Calculated properties

At the GGA-PBE level, the (001) surface plane of δ′-Ti2N (11.1 Å film) shows a density of states within about 0.2 eV of the Fermi level of 0.623 states/eV per atom. According to r²SCAN, rhombohedral intermetallic WMo6 (space group #148) has a density of states within about 0.2 eV of the Fermi level of 0.549 states/eV per atom. According to GGA-PBEsol, a (100) film of AgCu2Sn (about 9 Å thick (on the ordered crystal's own axes), with Ta for the outermost Sn) has a density of states within about 0.2 eV of the Fermi level of 0.655 states/eV per atom. At the GGA-PBE level, the (0001) surface plane of hexagonal intermetallic Mn3Sn (space group #194) (4.3 Å film) shows a density of states within about 0.2 eV of the Fermi level of 1.098 states/eV per atom, a spin polarisation near the Fermi level of -55.60 % and a largest spin moment on one atom of 3.246 μB.